## tetragonal In5P4As (I-4m2), (100) surface, 4.2 Å film
r2SCAN results
EA: 3.5 eV

## PbCl2, tellurium incorporated on the chlorine sublattice (TeCl) in a sheet, 7.14% Te
HSE06 results
remark: doubtful
EA: 6.3 eV

## low cristobalite (SiO2), (001) surface, 8.9 Å film
HSE06 results
EA: 4.0 eV
experimental value: SiO2 (phase not stated): electron affinity = 0.9 eV

## In3PAsSb (P3m1), (11-20) surface, 4.4 Å film
HSEsol results
EA: 3.5 eV

## 3R-MoS2, 2D form, 3 layers
PBE+D3(BJ) results
remark: doubtful
EA: 4.2 eV
experimental value: MoS2 (P63/mmc): electron affinity = 4 eV

## trigonal Ge6SiC (P3m1), (11-20) surface, 9.6 Å film
r2SCAN results
EA: 4.5 eV

## tetragonal GeSiO4 (P-42_1m), (100) surface, 4.4 Å film
PBE results
EA: 4.2 eV

## rhombohedral HgCdSTe (R3m), (11-20) surface, 6.5 Å film
HSE06 results
EA: 4.0 eV